Within HSE06, Eu2YbAsCl3 in P4/mmm, #123 is found to have a calculated direct band gap of 0.67 eV.
Within r2SCAN+U, Fe4GeO8 in C2/m, #12 is found to have an O 2p electron count per atom (filled states) of 5.1 and a normalized first moment of the occupied O 2p projected density of states about the VBM of -2.87 eV.